First-principles data

According to RPBE, an isolated Rh adatom on Rh(111) with 0.25 ML of Ag substituted into the surface layer (remark: the same calculation in r2SCAN+rVV10 missed its lab check on metal adatoms; functionals disagree on its spin; the added element's arrangement is assumed) has an adatom adsorption energy, E_ads = E(slab+atom) − E(slab) − E(atom) of -3.858 eV.

According to RPBE, a single Ru adatom on Mo(110) with Pb in a quarter of its top layer (remark: the same calculation in r2SCAN+rVV10 missed its lab check on metal adatoms; the adatom is metastable, as it's lower once it enters or rearranges the surface; the added element's arrangement is assumed) has an adatom adsorption energy, E_ads = E(slab+atom) − E(slab) − E(atom) of -4.900 eV.

At the r2SCAN+rVV10 level, an isolated Cu adatom on Cu(100) with 0.25 ML of Ru substituted into the surface layer (remark: this method missed its lab check on metal adatoms; the slab's magnetism may be an artefact; the added element's arrangement is assumed) shows an adatom adsorption energy, E_ads = E(slab+atom) − E(slab) − E(atom) of -3.611 eV.

At the HSE06+D3(BJ)//r2SCAN+rVV10 level, a lone Ta adatom on pristine Si(100) (asymmetric dimers, p(2×2) periodicity) (remark: the same calculation in r2SCAN+rVV10 missed its lab check on metal adatoms; D3's coefficients switch near this geometry) shows an adatom adsorption energy, E_ads = E(slab+atom) − E(slab) − E(atom) of -6.429 eV.

At the r2SCAN+rVV10 level, a single Cu adatom on one layer of pseudomorphic Nb on W(110) (remark: this method missed its lab check on metal adatoms; the added element's arrangement is assumed) shows an adatom adsorption energy, E_ads = E(slab+atom) − E(slab) − E(atom) of -3.785 eV.

At the RPBE level, a lone Pt adatom on a coherently strained 2 ML Pt overlayer on Ir(111) (remark: the same calculation in r2SCAN+rVV10 missed its lab check on metal adatoms; the added element's arrangement is assumed) shows an adatom adsorption energy, E_ads = E(slab+atom) − E(slab) − E(atom) of -3.533 eV.

At the rev-vdW-DF2 level, a single W adatom on diamond(111), with one H on each top C atom (remark: the same calculation in r2SCAN+rVV10 missed its lab check on metal adatoms; a lower site between the capping atoms may have been missed) shows an adatom adsorption energy, E_ads = E(slab+atom) − E(slab) − E(atom) of -0.403 eV.

According to r2SCAN+rVV10, a single Hf adatom on Ta(110) (remark: this method missed its lab check on metal adatoms) has an adatom adsorption energy, E_ads = E(slab+atom) − E(slab) − E(atom) of -6.086 eV.

At the RPBE level, F/Pd(111) (single adatom) (remark: not checked against measurements; the slab's magnetism may be an artefact) shows an adatom adsorption energy, E_ads = E(slab+atom) − E(slab) − E(atom) of -2.960 eV.

According to HSE06+D3(BJ)//r2SCAN+rVV10, a single Os adatom on one-layer MoS₂ (remark: the same calculation in r2SCAN+rVV10 missed its lab check on metal adatoms) has an adatom adsorption energy, E_ads = E(slab+atom) − E(slab) − E(atom) of -2.810 eV.

According to RPBE, B/Ag(111) (single adatom) (remark: not checked against measurements) has an adatom adsorption energy, E_ads = E(slab+atom) − E(slab) − E(atom) of -2.806 eV.

At the RPBE level, an isolated Ru adatom on Ru(0001) with 0.25 ML of Zr substituted into the surface layer (remark: the same calculation in r2SCAN+rVV10 missed its lab check on metal adatoms; the added element's arrangement is assumed) shows an adatom adsorption energy, E_ads = E(slab+atom) − E(slab) − E(atom) of -5.353 eV.

At the PBEsol level, a single Co adatom on Ti(0001) (remark: the same calculation in r2SCAN+rVV10 missed its lab check on metal adatoms; the program warned about an electronic state; functionals disagree on its spin) shows an adatom adsorption energy, E_ads = E(slab+atom) − E(slab) − E(atom) of -5.768 eV.

According to r2SCAN+rVV10, a single Co adatom on one-layer MoTe₂ (remark: this method missed its lab check on metal adatoms; the adatom is metastable, as it's lower once it enters or rearranges the surface) has an adatom adsorption energy, E_ads = E(slab+atom) − E(slab) − E(atom) of -2.013 eV.

At the rev-vdW-DF2 level, one W adatom on O/TiN(111) (θ_O = 1 ML, O on the sites of the next N layer) (remark: the same calculation in r2SCAN+rVV10 missed its lab check on metal adatoms; an idealized termination) shows an adatom adsorption energy, E_ads = E(slab+atom) − E(slab) − E(atom) of -4.766 eV.

According to r2SCAN+rVV10, an individual copper adatom on a two-monolayer pseudomorphic nickel film on Co(0001) (remark: this method missed its lab check on metal adatoms; the added element's arrangement is assumed) has an adatom adsorption energy, E_ads = E(slab+atom) − E(slab) − E(atom) of -3.332 eV.